LAK on r²SCAN geometries gives an O atom (neighbours In at 2.13 Å (which has 5 O), In at 2.14 Å (5 O), In at 2.21 Å (6 O), In at 2.24 Å (6 O); 3.0 Å from the defect) at interstitial H (charge -1; as H on metal; nearest metals In at 2.0 Å, In at 2.0 Å, Zn at 2.4 Å, Zn at 2.8 Å and In at 3.6 Å) in amorphous In-Ga-Zn oxide (In:Ga:Zn = 5:1:3) (remark: such values missed their lab check; a learned potential made the glass; usually not the lowest form at this charge) a ¹⁷O C_Q of 1.89 MHz and a quadrupolar asymmetry parameter η<sub>Q</sub> of 0.29.
r²SCAN+rVV10 gives Be/Si co-substituted wurtzite AlN with cation-site fractions of 4.17% Be and 4.17% Si (zero stress, one Al<sub>44</sub>Be<sub>2</sub>Si<sub>2</sub>N<sub>48</sub> special quasirandom structure (SQS)) a CN_eff(N) of 4.0 and an average bond length l<sub>av</sub> of N of 1.876 Å.